Crystal & Space group & System & Functional & Remark & Result \\
\hline
YTi2O5 & Pmmn, No. 59 & - & r²SCAN & - & rigidity modulus 51 GPa; elastic modulus 134 GPa \\
InAlN2 & P3m1, No. 156 & - & Boltzmann equation in r2SCAN & - & wave-like tunneling fraction of the lattice thermal conductivity at 300 K from the Boltzmann transport equation with r2SCAN 0.00 %; κL,max/κL,min at 300 K (r2SCAN, BTE) 1.45; minimum principal component of κph(300 K) from the BTE at the r²SCAN level 68.02 W/m-K; average phonon linewidth-to-frequency ratio at 300 K from the Boltzmann transport equation with r2SCAN 0.40 %; lattice thermal conductivity (κxx + κyy + κzz)/3 at 300 K (r2SCAN, BTE) 88.52 W/m-K; isotropically averaged lattice contribution to the thermal conductivity for a crystallite size of 20 nm at 300 K (DFT, r2SCAN) 13.5 W/m-K \\
Ba3AlSb3 & Cmce, No. 64 & - & HSE06 & - & calculated band gap 0.98 eV \\
Pb4SnTeS4 & R3m & (0001) surface & r2SCAN+rVV10 & - & E_surf 0.40 J/m^2 \\
AgSbTe & C2/m, No. 12 & - & the Boltzmann equation for a metal (on r2SCAN's electron-phonon coupling, with PBEsol's spin-orbit correction) & - & electron mean free path λ at 300 K (r2SCAN, with any SOC correction) 7.0 nm; ρph(300 K) from r2SCAN with any SOC correction 120.42 μΩ·cm; 300 K resistivity of 8-nm-wide square nanowires from r2SCAN, corrected for spin-orbit interaction where applicable 167.6 μΩ·cm; Drude relaxation time at 300 K (r2SCAN, with any spin-orbit correction) 12.4 fs; electrical resistivity anisotropy ratio (max/min) 4.35; minimum eigenvalue of the electron-phonon resistivity tensor ρe-ph at 300 K 63.95 μΩ·cm \\
lithium orthoantimonate & P2/c, No. 13 & - & r2SCANh & - & calculated band gap 5.11 eV \\
AgNi2TeO6 & P1 & - & HSE06 & without scattering by spins, k-mesh untested & κL along a at 300 K (HSE06, BTE) 6.86 W/m-K; κph,b (300 K, HSE06 BTE) 5.71 W/m-K; c-axis κl at T = 300 K obtained by solving the BTE at the HSE06 level 5.88 W/m-K; mean lattice contribution to the thermal conductivity at 300 K with all elements monoisotopic (Boltzmann equation, HSE06) 5.71 W/m-K; maximum directional lattice thermal conductivity κ_lat at T = 300 K (BTE with HSE06 force constants) 6.96 W/m-K \\
Cd2SnGeN4 & Pmn2_1, No. 31 & - & r²SCAN & - & magnetization M 0.00 μB/atom \\
BiZr2O2 & I4/mmm, No. 139 & (105) surface & r2SCAN+rVV10 & - & E_surf 1.19 J/m^2 \\
SmMo6S8 & R-3 & (01-12) surface & r²SCAN & - & E_surf 0.73 J/m^2 \\
Ti2In2N & R-3m & - & r2SCAN, from the optical spectrum & - & intraband plasma energy ħω_p 4.40 eV \\
SbTeSe4 & P2/m, No. 10 & - & r2SCAN+rVV10 & - & magnetization M 0.00 μB/atom \\
MgPt3Ga3 & R-3, No. 148 & - & Meep, on r2SCAN & - & wire-grid polarizer extinction ratio at 248 nm 24.8 dB; transmission of the wire grid at 248 nm 45 % \\
Ti(SeO3)2 & P2_1/c, No. 14 & temperature: 300, grain: 50 & Boltzmann equation in the hybrid HSE06 & - & orientationally averaged κph at T = 300 K from the BTE with HSE06 force constants 2.64 W/m-K; smallest principal value of the HSE06 BTE lattice thermal conductivity tensor at 300 K 2.19 W/m-K; lattice thermal conductivity anisotropy ratio κ_max/κ_min at 300 K (BTE, HSE06) 1.49; average fractional linewidth Γ/ω at T = 300 K from the HSE06 phonon BTE 3.06 %; coherence fraction κC/κL at 300 K (HSE06, BTE) 14.80 %; HSE06 mean lattice thermal conductivity κ_lat at 300 K including boundary scattering in 50 nm grains 2 W/m-K \\
Na2BaGeO4 & I-42m & - & Boltzmann equation in r2SCAN & - & wave-like tunneling fraction of the lattice thermal conductivity at 300 K from the Boltzmann transport equation with r2SCAN 13.80 %; κL,max/κL,min (r2SCAN, 300 K) 1.38; lattice thermal conductivity along the least conductive direction at 300 K (r2SCAN) 1.96 W/m-K; mean relative phonon linewidth at 300 K (r2SCAN) 3.8 %; lattice thermal conductivity (κxx + κyy + κzz)/3 at 300 K (r2SCAN, BTE) 2.45 W/m-K \\
calcium orthogermanate & P2_1/c, No. 14 & - & HSE06 & - & calculated band gap 5.54 eV \\